NaLi5O6 in R32 by r²SCAN50 (remark: doubtful: the cell and its end members may not have kept one structure) => mixing energy relative to LiO and NaO in the P-6m2 structure 63.49 meV atom⁻¹